Compound	Space group	Method	Result
rhombohedral Ag-Cu compound Ag₆Cu	No. 148	MACE-MPA-0 (machine-learned potential)	second-order elastic constant C44 21.29 GPa; νH 0.371; polycrystalline P-wave velocity 3.498 km s⁻¹; transverse elastic wave velocity in the polycrystal 1.585 km s⁻¹; Debye temperature (elastic) 205.9 K
InAl3N2P2	P3m1	HSE06	N(E) within ~0.2 eV of EF 0.056 states/eV per atom